{"compound": "tetragonal SrTiO3", "space_group": "I4/mcm", "system": "Ni on Ti's site, charge -2, spin 1, about C4h symmetry, nucleus: Ni with 6 O at 2.04 Å, part of the defect and with the most spin", "method": "PBEsol on HSE06 geometries", "remark": "transition-metal guests' couplings missed their lab check; much of the isotropic part may be the PAW potential's error; some of the distortion may be the host's own; the orbital term is left out, and may be large", "isotropic ⁶¹Ni hyperfine interaction [MHz]": 59.3}